{"compound": "WCrSiN", "space_group": "Pmm2", "system": "lattice parameters set to WMoSiN values", "method": "revPBE", "density of states within about 0.2 eV of the Fermi level [states/eV per atom]": 0.517, "mean Fermi velocity [10⁵ m/s]": 2.564, "spin polarisation near the Fermi level [%]": 22.68, "largest spin moment on one atom [μB]": 1.508}
{"compound": "LiLaV2O7", "space_group": "I-4m2", "system": "ε_[110] = +3%, uniaxial", "method": "PBEsol+U", "volume [Å³ per atom]": 11.7}
{"compound": "In2AlP3", "space_group": "P3m1", "method": "r2SCAN", "elastic Debye temperature [K]": 358.0}
{"compound": "GaCrO3", "space_group": "R3c", "method": "MACE-MPA-0 (machine-learned potential)", "shear modulus (Hill average) [GPa]": 86.14, "Young's modulus (Hill average) [GPa]": 226.7, "elastic constant C11 [GPa]": 352.4, "elastic constant C12 [GPa]": 170.7, "elastic constant C13 [GPa]": 133.8, "elastic constant C33 [GPa]": 283.5}
{"compound": "RuCoSi4", "space_group": "R-3m", "method": "PBE", "lattice constant a [Å]": 3.749, "lattice constant c [Å]": 20.65, "density [g/cm³]": 5.398, "mean distance to the nearest neighbour [Å]": 2.325}
{"compound": "SnHgSe2", "space_group": "Cm", "method": "PET-OMat-S+D3(BJ) (machine-learned potential)", "lowest optical phonon at the zone centre (negative if imaginary) [cm⁻¹]": 35.72}
{"compound": "HfTi3O8", "space_group": "Immm", "system": "under biaxial strain of +2.25% in the (001) plane, other dimensions fixed", "method": "GLLB-SC", "hole mass (harmonic mean over directions) [m_e]": 2.252}
{"compound": "SnSSe", "space_group": "P3m1", "system": "P3m1 order with 40% unlike pairs", "method": "rev-vdW-DF2", "formation energy [eV per atom]": -0.41}
{"compound": "Sn2Si3", "space_group": "Imm2", "method": "LAK", "remark": "doubtful: it includes the strain energy of another functional's geometry", "formation energy [eV per atom]": 0.21}
{"compound": "Heusler MnNi2Sn", "space_group": "Fm-3m", "method": "PBE", "density of states within about 0.2 eV of the Fermi level [states/eV per atom]": 0.655, "mean Fermi velocity [10⁵ m/s]": 4.511, "spin polarisation near the Fermi level [%]": -26.71, "shear modulus (Hill average) [GPa]": 36.10, "Young's modulus (Hill average) [GPa]": 99.79, "elastic constant C11 [GPa]": 153.7}
{"compound": "ZrTiH2", "space_group": "Pm", "system": "-1.5% (001) biaxial strain", "method": "PBE", "theoretical band gap [eV]": 0.00}
{"compound": "LaNbO4", "space_group": "P-4m2", "system": "lattice parameters set to LuNbO4 values", "method": "revTPSS", "remark": "doubtful", "hole mass (harmonic mean over directions) [m_e]": 1.020}